Simulation summary

Q: What does r2SCAN+SOC give for KSi2N3 in Cmc21?
A: The VB spin splitting is 0.00 meV and the spin splitting of the conduction band is 13 meV.

Task: estimate the r2SCAN result for BaMgPtGa2 in Imm2.
Answer: closest Pt–Ga contact distance 2.54 Å, closest Mg–Pt contact distance 2.65 Å and closest Ba–Ga contact distance 3.43 Å

Q: What does r2SCAN+rVV10 give for mercurous azide in P21/c?
A: The electron occupation of the 5d subshell per mercury atom is 9.9, the mean energy of the filled mercury 5d states measured from the valence band edge is -5.67 eV, the electron occupation of the 2p subshell per nitrogen atom is 3.2 and the mean energy of the filled nitrogen 2p states measured from the valence band edge is -4.76 eV.

Task: estimate the r2SCAN result for La4PtAu3 in Pmm2.
Answer: 5d-projected local density of states at the Fermi level per eV per lanthanum atom 1.06, 4f-projected local density of states at the Fermi level per eV per lanthanum atom 0.11, 5d-projected local density of states at the Fermi level per eV per platinum atom 0.11 and 5d-projected local density of states at the Fermi level per eV per gold atom 0.052

Q: What does r2SCAN give for TiTa6C3S6 in C2/m?
A: The Fermi-level density of states is 0.32 per eV per atom.

Q: What does r2SCAN give for CaAl2SiO4(OH)4 in I41/a?
A: The electron occupation of the 3p subshell per aluminum atom is 0.7, the mean energy of the filled aluminum 3p states measured from the valence band edge is -4.28 eV, the electron occupation of the 1s subshell per hydrogen atom is 0.3, the mean energy of the filled hydrogen 1s states measured from the valence band edge is -6.25 eV, the electron occupation of the 3p subshell per silicon atom is 0.9 and the mean energy of the filled silicon 3p states measured from the valence band edge is -3.68 eV.

Q: What does r2SCAN+rVV10 give for K4CaU3S12 in Im-3m?
A: The ΔE_hull is 94 meV/atom, the cohesive energy of the solid is 4.54 eV atom⁻¹, the crystallographic density Dx is 3.92 g/cm^3 and the formation energy with SOC is -1.523 eV atom⁻¹.

Task: estimate the r2SCAN result for Zr3CoAs2 in Pnma.
Answer: 4d-projected local density of states at the Fermi level per eV per zirconium atom 0.67, 3d-projected local density of states at the Fermi level per eV per cobalt atom 0.78, 4s-projected local density of states at the Fermi level per eV per arsenic atom 0.007 and 4p-projected local density of states at the Fermi level per eV per arsenic atom 0.076

Task: estimate the r2SCAN+rVV10 result for RuHBrCl6 in C2.
Answer: Curie–Weiss temperature -12 K

Q: What does r2SCAN give for PrMn6Sn6 in Immm?
A: The 5d-projected local density of states at the Fermi level per eV per praseodymium atom is 0.70, the 3d-projected local density of states at the Fermi level per eV per manganese atom is 0.77, the 5s-projected local density of states at the Fermi level per eV per tin atom is 0.045 and the 5p-projected local density of states at the Fermi level per eV per tin atom is 0.27.

Task: estimate the r2SCAN result for La4RhIrAu2 in P2/m.
Answer: λ_dip (reflectance) 430 nm and reflectance at the dip 41 %

Task: estimate the HSE06 result for NaHgF4 in C2/m.
Answer: largest sphere-integrated Hg moment magnitude 0.35 Bohr magnetons and largest sphere-integrated F moment magnitude 0.17 Bohr magnetons